First-principles data

Compound & Space group & Case & Method & Remark & Association energy (neutral defects, energy released on pairing) [eV] \\
\hline
monoclinic hafnium oxide & P2_1/c & defect pair of fluorine in an interstitial position and an yttrium-for-hafnium substitution & HSE06 & Y_Hf–F_i(0) can rearrange into a lower defect; the host may rearrange around Y_Hf–F_i(0); Y_Hf–F_i can rearrange into a lower defect; the host may rearrange around F_i(0); F_i can rearrange into a lower defect & 0.89 \\